α-cristobalite SiO$_{2}$(101) surface with 4.9 single silanol groups per nm², band of the antisymmetric N-C stretch of CH3 bonded to N (mixed with the rock of CH3 bonded to N; the lower in wavenumber of 2 such; one mode per cell) at the reacting site after the step O-HfCl3* + Me2NNH2 → O-HfCl2(NHNMe2)* + HCl (earlier: HfCl4 binds at O-H and loses Cl as HCl), 1.6 nm² cell | r2SCAN+rVV10 (remark: such values missed their lab check in r2SCAN+rVV10; the product may have lower forms) | ω$_{harm}$: 1014 cm⁻¹ | ν̃_harm with H replaced by ²H: 813 cm⁻¹